Computed values

formula & space group & theory & result \\
\hline
MnTe6O13 & R-3 & r2SCAN+U & single-crystal elastic constant C11 97.6 GPa; single-crystal elastic constant C12 20.2 GPa; single-crystal elastic constant C13 12.8 GPa; single-crystal elastic constant C33 92.9 GPa; single-crystal elastic constant C44 22.2 GPa; single-crystal elastic constant C14 0.0 GPa \\
orthorhombic La₂Mg₄IrAu & Amm2 & DFT (r2SCAN) & single-crystal elastic constant C44 17.8 GPa; single-crystal elastic constant C55 32.6 GPa; single-crystal elastic constant C66 49.2 GPa \\
orthorhombic Ca₂Ni₇P₄ & Pmn2₁ & DFT (r2SCAN) & single-crystal elastic constant C11 232 GPa; single-crystal elastic constant C12 100 GPa; single-crystal elastic constant C13 93.6 GPa; single-crystal elastic constant C22 241 GPa; single-crystal elastic constant C23 80.9 GPa; single-crystal elastic constant C33 234 GPa \\
monoclinic MgPTe₃ & C2/m & r2SCAN+rVV10 & single-crystal elastic constant C11 69.0 GPa; single-crystal elastic constant C12 18.4 GPa; single-crystal elastic constant C13 6.4 GPa; single-crystal elastic constant C22 69.2 GPa; single-crystal elastic constant C23 6.9 GPa; single-crystal elastic constant C33 28.9 GPa \\
monoclinic Sr₆Si₂O & P2₁/c & DFT (r2SCAN) & single-crystal elastic constant C11 58.1 GPa; single-crystal elastic constant C12 19.9 GPa; single-crystal elastic constant C13 21.1 GPa; single-crystal elastic constant C22 36.2 GPa; single-crystal elastic constant C23 17.0 GPa; single-crystal elastic constant C33 58.9 GPa \\
monoclinic C₉H₁₅GdO₁₂ & Cc & r2SCAN+rVV10 & single-crystal elastic constant C46 21.4 GPa \\
rhombohedral LaNi₄As₂ & R3̄m & DFT (r2SCAN) & single-crystal elastic constant C11 246 GPa; single-crystal elastic constant C12 113 GPa; single-crystal elastic constant C13 86.7 GPa; single-crystal elastic constant C33 209 GPa; single-crystal elastic constant C44 47.1 GPa; single-crystal elastic constant C14 53.2 GPa \\
monoclinic Cs₃SbS₄·H₂O & P2₁/c & r2SCAN+rVV10 & single-crystal elastic constant C44 11.6 GPa; single-crystal elastic constant C55 7.1 GPa; single-crystal elastic constant C66 7.6 GPa; single-crystal elastic constant C15 -0.8 GPa; single-crystal elastic constant C25 -1.0 GPa; single-crystal elastic constant C35 -0.6 GPa \\
monoclinic Bi₃Se₄ & C2/m & r2SCAN+rVV10 & single-crystal elastic constant C44 7.9 GPa; single-crystal elastic constant C55 12.8 GPa; single-crystal elastic constant C66 7.4 GPa; single-crystal elastic constant C15 -3.6 GPa; single-crystal elastic constant C25 0.3 GPa; single-crystal elastic constant C35 1.9 GPa \\
monoclinic Sc₂Ti₃Ga₄ & P2₁/c & DFT (r2SCAN) & single-crystal elastic constant C46 -7.4 GPa \\
tetragonal Sc₅IrPd₂ & I4/mcm & DFT (r2SCAN) & single-crystal elastic constant C11 140 GPa; single-crystal elastic constant C12 105 GPa; single-crystal elastic constant C13 77.6 GPa; single-crystal elastic constant C33 118 GPa; single-crystal elastic constant C44 19.3 GPa; single-crystal elastic constant C66 24.0 GPa \\
trigonal MnScInBr₆ & P312 & r2SCAN+U+rVV10 & single-crystal elastic constant C11 41.9 GPa; single-crystal elastic constant C12 20.9 GPa; single-crystal elastic constant C13 15.0 GPa; single-crystal elastic constant C33 17.9 GPa; single-crystal elastic constant C44 8.6 GPa; single-crystal elastic constant C15 -5.5 GPa \\